- orthorhombic antimony(III) selenide in Pnma, No. 62, substitutional tungsten on the antimony site, on the 4c site with 5 Se neighbours at a mean 2.84 Å: r2SCAN+rVV10 (remark: this charge state isn't settled) d_min(W–Se), q = +3 2.28 Å, off-center displacement of W (charge state +3) 0.72 Å, d_min(W–Se), q = +2 2.28 Å, off-center displacement of W (charge state +2) 0.78 Å, d_min(W–Se), q = 0 2.46 Å, off-center displacement of W (charge state 0) 0.32 Å